Simulation summary

Formula & Symmetry & Method & Remark & Result \\
\hline
Pb2GeF8 & C2/m & r²SCAN & elastically unstable & elastic constant (C46) 6.0 GPa \\
RbTlWS4 & P21/m & r2SCAN+rVV10 & - & field gradient Vzz (Rb) -2.80 ×10²¹ V/m²; field gradient's asymmetry (Rb) 0.63; quadrupole coupling size (Rb) 9.02 MHz; highest NQR line (Rb) 4.80 MHz; field gradient Vzz (Tl) 2.08 ×10²¹ V/m²; field gradient's asymmetry (Tl) 0.15 \\
tin ditelluride & P21/m & r2SCAN+rVV10 & - & electrons per atom (filled shells, Sn 5s) 1.6; band centre from the Fermi level (filled shells, Sn 5s) -6.89 eV; electrons per atom (filled shells, Sn 5p) 2.2; electrons per atom (filled shells, Te 5s) 1.8; band centre from the Fermi level (filled shells, Te 5s) -11.19 eV; electrons per atom (filled shells, Te 5p) 4.2 \\
Cs2MgBr4 & I4/mmm & r2SCAN+rVV10 & - & electron mass (in the ab plane) 0.35 m_e; electron mass (along c) 0.47 m_e \\
Nb14MoGa & P4/mmm & r²SCAN & - & mean Bader charge (Nb) 0.11 e; mean Bader charge (Mo) -0.65 e; mean Bader charge (Ga) -0.86 e \\
Ag2In2TeS3 & C2 & r2SCAN+rVV10 & - & mean Bader basin volume (Ag) 23.0 Å³; mean Bader basin volume (In) 20.2 Å³; mean Bader basin volume (Te) 39.5 Å³; mean Bader basin volume (S) 28.1 Å³ \\
SrCu3P2 & C2/m & r²SCAN & - & nearest neighbours (Cu–P) 2.33 Å; nearest neighbours (Sr–P) 3.09 Å \\
BaAg2TiSe3S & P1 & r2SCAN+rVV10 & - & elastic constant (C24) -1.7 GPa; elastic constant (C25) 1.6 GPa; elastic constant (C26) -0.6 GPa; elastic constant (C34) -4.2 GPa; elastic constant (C35) 4.7 GPa; elastic constant (C36) 1.2 GPa \\
CoFeCl4 & P-42c & r2SCAN+U+rVV10 & - & energy above hull 84 meV/atom; density 2.89 g/cm³ \\
Ru2ZrGa & P4/mmm & r²SCAN & - & quadrupole coupling size (Zr) 1.86 MHz; highest NQR line (Zr) 0.557 MHz; field gradient Vzz (Ga) -3.95 ×10²¹ V/m²; field gradient's asymmetry (Ga) 0.00; quadrupole coupling size (Ga) 16.3 MHz; highest NQR line (Ga) 8.17 MHz \\
cobalt hydroxybromide & C2/m & r2SCAN+U shifted to the HSE06 gap & - & onset of direct absorption at 1 per μm 4.70 eV; calculated onset above band gap 0.40 eV; onset of direct absorption at 10 per μm 6.06 eV; direct absorption at 589 nm 0.00 per μm; efficiency of an ideal solar cell 0.5 μm thick by direct absorption 0.0 % \\
Sr6Si2Bi & Immm & r²SCAN & - & formation energy -0.56 eV/atom \\
TbCu4Ag & F-43m & r²SCAN & - & field gradient Vzz (Tb) 0.00 ×10²¹ V/m²; field gradient Vzz (Cu) -3.89 ×10²¹ V/m²; field gradient's asymmetry (Cu) 0.00; quadrupole coupling size (Cu) 20.7 MHz; highest NQR line (Cu) 10.3 MHz; field gradient Vzz (Ag) 0.00 ×10²¹ V/m² \\
Ca2Au6Sn & P-3m1 & r²SCAN & - & unscreened plasma energy of free electrons 5.11 eV; least unscreened plasma energy over polarisations 3.88 eV; lowest plasmon 9.56 eV; plasmonic quality −ε1/ε2 at 633 nm 0.87; sunlight absorbed by an opaque piece 30 %; daylight through a 10 nm film 28 % \\
NbI5 & P21/c & r2SCAN+rVV10 & - & mean Bader basin volume (Nb) 14.5 Å³; mean Bader basin volume (I) 42.6 Å³ \\
ScPd4Au3 & I4/mmm & r²SCAN & - & states at the Fermi level per eV per atom of its element (Sc 3d) 0.20; states at the Fermi level per eV per atom of its element (Pd 4d) 0.16; states at the Fermi level per eV per atom of its element (Au 5d) 0.098 \\
La5AuGa2 & I4/mcm & r²SCAN & - & mean Bader charge (La) 1.01 e; mean Bader charge (Au) -2.13 e; mean Bader charge (Ga) -1.47 e \\
ScTiN2 & R-3m & r²SCAN & - & absorption of a small sphere in water (400 to 700 nm) 22 μm²/μm³; absorption of a small sphere in water (700 to 1350 nm) 18 μm²/μm³ \\
Ag3InS3 & P21/c & r²SCAN & - & field gradient Vzz (In) 10.7 ×10²¹ V/m²; field gradient's asymmetry (In) 0.46; quadrupole coupling size (In) 200 MHz; highest NQR line (In) 32.7 MHz \\
CuHPO3·2H2O & P21/c & r2SCAN+rVV10 & - & nearest neighbours (H–O) 0.97 Å; nearest neighbours (H–P) 1.40 Å; nearest neighbours (P–O) 1.52 Å; nearest neighbours (Cu–O) 1.92 Å \\
LaPSe & Pnma & r2SCAN+rVV10 & - & nearest neighbours (P–P) 2.24 Å; nearest neighbours (La–Se) 2.97 Å \\
Sc4Co2CuGa & R-3m & r²SCAN & - & field gradient Vzz (Co) -0.16 ×10²¹ V/m²; field gradient's asymmetry (Co) 0.00; quadrupole coupling size (Co) 1.68 MHz; highest NQR line (Co) 0.359 MHz; field gradient Vzz (Cu) 0.18 ×10²¹ V/m²; field gradient's asymmetry (Cu) 0.00 \\
K3Pd2H4 & Cmcm & r²SCAN & - & plasma frequency 3.58 eV; rms Fermi velocity 7.09 ×10⁵ m/s; resistivity times mean free path 28.3 ×10⁻¹⁶ Ω m²; lowest plasma frequency 2.28 eV; highest plasma frequency 5.17 eV; resistivity times mean free path along best axis 14.3 ×10⁻¹⁶ Ω m² \\
CaYZn2 & Fm-3m & r²SCAN & - & interband ε2 (0.5 eV) 48; interband ε2 (0.75 eV) 29; interband ε2 (1 eV) 15; interband ε2 (1.25 eV) 9.5; interband ε2 (1.5 eV) 13; interband ε2 (2 eV) 12 \\